## hydroxylated monoclinic HfO2(-111) surface (2.3 terminal OH/nm², 2.3 bridging OH/nm²), C atom (bonded to 3 H and C; one of 12 alike) of intact adsorbed Hf(OtBu)4, coverage 0.57 per nm²
PBEsol ΔSCF on r2SCAN+rVV10 geometries results
remark: not checked against measurements
core-level C 1s binding-energy shift (relative to C bonded to 3 H and C in gaseous Hf(OtBu)4): -0.63 eV

## (101) face of alpha-cristobalite SiO2 carrying 4.9 hydroxyls per square nanometre as single silanols, C atom (in a molecule with no bond to the surface; bonded to 2 H, O and C; one of 2 alike) of intact adsorbed SiHMe(OEt)2, coverage 0.61 per nm²
PBEsol ΔSCF on r2SCAN+rVV10 geometries results
remark: not checked against measurements
core-level C 1s binding-energy shift (relative to C bonded to 2 H, O and C in gaseous SiHMe(OEt)2): 0.15 eV

## OH-terminated amorphous Al2O3 (7.2 OH nm⁻²), C atom (in a molecule with no bond to the surface; bonded to 3 H and C; one of 3 alike) of intact adsorbed (2,4-dimethylpentadienyl)(ethylcyclopentadienyl)ruthenium, coverage 0.90 per nm²
HSE06 ΔSCF on r2SCAN+rVV10 geometries results
remark: not checked against measurements; one small patch, and a learned potential made the glass; the surface is metastable, as it has a lower form
core-level C 1s binding-energy shift (relative to C bonded to 3 H and C in gaseous Ru(EtCp)(dmpd), C-C 1.50 Å): -0.48 eV